Computed values

amorphous GeSe, reaction Ge-Ge + H2 → Ge-H + H-Ge of one molecule with one Ge-Ge bond, at one 2.55 Å bond picked as typical, with the attacked Ge bonded to 2 Se and 2 Ge, and the leaving Ge to 3 Se and 1 Ge at angles of 105°, 115° and 132° to the bond, with the molecule beside it, before it reacts / r2SCAN+rVV10 (remark: a learned potential made the glass) / internuclear distance r(Ge–Ge), attacked atom to leaving atom 2.56 Å / distance between the attacked Ge and the attacking H of the molecule 2.74 Å / H(attacking)–H(transferred) distance 0.75 Å / r(leaving Ge···transferred H) 2.93 Å